RPBE//r2SCAN+rVV10 run on initially bare Cu(110), after adsorbing 16.7 Br per nm², removal of one surface atom as CuBr(g), 0.72 nm² cell (remark: not checked against measurements; a rebuilt layer, which a real surface needn't reach; an upper bound) finished: removal energy (at the easiest site found, with any ligands taken from the surface) = 1.50 eV
RPBE//r2SCAN+rVV10 run on Si(110):H (one H per top Si atom) after 2.4 nm⁻² of the H is displaced by F, removal of one surface atom as SiF2(g), 1.25 nm^2 surface supercell (remark: not checked against measurements; an upper bound) finished: removal energy (at the easiest site found, with any ligands taken from the surface) = 3.77 eV
rev-vdW-DF2//r2SCAN+rVV10 run on Si0.5Ge0.5(100)-(2×1), with one H on each dimer atom, after replacing 1.6 H per nm² by Cl, removal of one surface atom as SiCl(g), 1.23 nm² cell (remark: not checked against measurements; an upper bound; one random arrangement of the alloy) finished: removal energy (at the easiest site found, with any ligands taken from the surface) = 5.14 eV
rev-vdW-DF2//r2SCAN+rVV10 run on initially bare Al(111), after adsorbing 4.8 I per nm², removal of one surface atom as AlI3(g), 0.83 nm² cell (remark: not checked against measurements; an upper bound) finished: removal energy (at the easiest site found, with any ligands taken from the surface) = 1.88 eV